DFT results

LDA predicts that Cs2RbAgF4 (Immm) has an atomic volume of 20.7 A^3/atom.

HSEsol predicts that ε-NiIn has an electronic density of states near the Fermi level (within about 0.2 eV) of 0.339 states/eV per atom.

optPBE-vdW predicts that InGa4N2As3 (R3m) (pressure: 6 GPa) has a calculated band gap of 0.00 eV.

PBEsol predicts that α-Li3BN2 (pressure: 15 GPa) has a volume change of -14.67 %.